vacancy-compensated antipolar Pbca-HfO<sub>2</sub> (12.5 cation% La, 6.25 cation% Si, 3.12% of O sites vacant), zero pressure, one Hf<sub>26</sub>La<sub>4</sub>Si<sub>2</sub>O<sub>62</sub> SQS by r2SCAN+rVV10 => effective coordination number of La 7.1, mean bond length of La 2.427 Å, effective coordination number of Hf 6.4, mean bond length of Hf 2.124 Å, effective coordination number of Si 4.4, mean bond length of Si 1.692 Å
vacancy-compensated La-doped ZrO<sub>2</sub> in the antipolar Pbca structure, 6.25% La on cation sites, 1.56% V_O on O sites, Zr<sub>30</sub>La<sub>2</sub>O<sub>63</sub> SQS supercell, one configuration, matched to the polar phase's (001) plane at +2% biaxial strain, own lowest-energy orientation by r2SCAN+rVV10 => effective coordination number of La 6.5, mean bond length of La 2.404 Å, effective coordination number of Zr 6.7, mean bond length of Zr 2.160 Å, effective coordination number of O 3.3, mean bond length of O 2.164 Å
polar orthorhombic (Pca21) Hf0.25Zr0.75O2 with La on 12.5% of the cation sites and compensating vacancies on 3.12% of the O sites, stress-free, one quasi-random Zr21Hf7La4O62 cell by r2SCAN+rVV10 (remark: the polar phase is strongly distorted) => effective coordination number of La 7.3, mean bond length of La 2.428 Å, effective coordination number of Zr 6.5, mean bond length of Zr 2.148 Å, effective coordination number of Hf 6.5, mean bond length of Hf 2.123 Å